Computed values

Q: What does HSE06 give for a neutral Zn vacancy (next to 4 Rh, 3 Si and 4 Zn) in MgRh2Zn3Si2 (space group P3m1) (32-atom cell, from the pure elements) (remark: doubtful: it includes the strain energy of another functional's geometry)?
A: The energy of formation is 1.6 eV.